Formula & Space group & System & Method & Remark & Result \\
\hline
FePt$_{3}$Ni$_{3}$ & R3m, No. 160 & (11$\bar{2}$0) slab, 5.3 Å thick film & DFT (r2SCAN) & - & avg. NN distance r$_{NN}$ 2.440 Å; film thickness (nucleus to nucleus) 4.077 Å; smallest interatomic separation 2.351 Å \\
Sc$_{7}$CoCl$_{12}$ & R$\bar{3}$, No. 148 & - & PBE0-1/3 & - & calculated widest DOS gap near the Fermi level E$_{F}$ 2.025 eV; calculated occupied-unoccupied gap 2.025 eV \\
ordered PbSe$_{0.375}$Te$_{0.125}$S$_{0.5}$ & Pm, No. 6 & - & hybrid DFT (HSE06) & - & energy at which optical absorption first reaches 10 per micrometre 1.794 eV; R(589 nm) 45.64 %; index of refraction at 589 nm 4.979; extinction coefficient κ (λ = 589 nm) 0.943; index of refraction at 193 nm 0.823; extinction coefficient κ (λ = 193 nm) 1.628 \\
ordered Cd$_{0.6}$Zn$_{0.4}$S$_{0.4}$Se$_{0.6}$ & Cm, No. 8 & $\mathrm{As_{Se}}$ center (next to 1 Cd and 3 Zn), 1 of 9 replaced & DFT (r2SCAN) & - & a 7.118 Å; b-axis length 4.110 Å; c lattice constant 17.18 Å; average nearest-neighbor distance at the 4-coordinate dopant site 2.469 Å; volume change per atom -0.206 % \\
PdNi & C2/m, No. 12 & (001) slab, 13.0 Å thick film & WC & - & electronic density of states near the Fermi level (within about 0.2 eV) 1.554 states/eV per atom; degree of spin polarisation around E$_{F}$ -78.89 %; largest local magnetic moment (spin contribution) 0.854 Bohr magnetons \\
IrIn$_{2}$ & I4/mcm, No. 140 & (100) slab, 12.8 Å thick film & DFT (r2SCAN) & - & electronic density of states near the Fermi level (within about 0.2 eV) 0.351 states/eV per atom \\
SrPdP & P2$_{1}$3, No. 198 & - & DFT-PBEsol & - & ν$_{H}$ 0.341; polycrystalline P-wave velocity 4.562 km s⁻¹; speed of sound (shear waves, polycrystal) 2.243 km s⁻¹; θ$_{D}$ from the mean sound velocity 269.8 K \\
CaRu$_{4}$Sn$_{6}$ & I$\bar{4}$2m, No. 121 & $\mathrm{Bi_{Sn}}$ center (site 1 of 2), 1 of 18 replaced & HISS & - & electronic density of states near the Fermi level (within about 0.4 eV) 0.362 states/eV per atom \\
ZrNiGe & P4/nmm, No. 129 & (100) slab, 13.3 Å thick film & rev-vdW-DF2 & - & calculated band gap 0.00 eV \\
ordered ZnSe$_{0.8}$Te$_{0.2}$ & Cm, No. 8 & $\mathrm{Ga_{Zn}}$ center (next to 3 Se and 1 Te), 1 of 15 replaced & DFT (LDA) & doubtful: it includes the strain energy of another functional's geometry & energy of substitution 1.24 eV \\
TiNiAl$_{2}$ & P4/mmm, No. 123 & (110) slab, 8.0 Å thick film & MS1 & doubtful: it includes the strain energy of another functional's geometry & surface energy per unit area 1.88 J/m^2 \\
YPdAuAg & I$\bar{4}$m2, No. 119 & neutral $\mathrm{Va_{Y}}$ center, 32-atom supercell & hybrid DFT (HSE06) & - & electronic density of states near the Fermi level (within about 0.4 eV) 0.355 states/eV per atom \\